[DFT-r2SCAN] Y3IrAgAuIn3 [P-6]: mean Bader atomic volume of yttrium = 15.8 Å³, mean Bader atomic volume of iridium = 28.9 Å³, mean Bader atomic volume of silver = 22.9 Å³, mean Bader atomic volume of gold = 29.9 Å³, mean Bader atomic volume of indium = 24.0 Å³